compound	system	method	remark	ΔE_rxn (species adsorbed separately) [eV]
reaction Si(CH3)(N(C(CH3)(NCH3))(CH3))* → Me-amd* + SiCH3* on Ru(0001)	Me-amd: N,N'-dimethylacetamidinate	RPBE//rev-vdW-DF2	not checked against measurements	-0.51
formation of 2 carbon adatoms from surface-bound C2 on the molybdenum (321) face	-	rev-vdW-DF2	not checked against measurements	0.30
splitting of SiI₃CH₃* into CH₃* and SiI₃* on the Mo₃Si(110) surface with silicon as the outermost layer	-	rev-vdW-DF2	not checked against measurements	-0.06
the reaction C2H5* → CH3CH* + H* on W(110)	-	optB88-vdW//rev-vdW-DF2	not checked against measurements	-0.45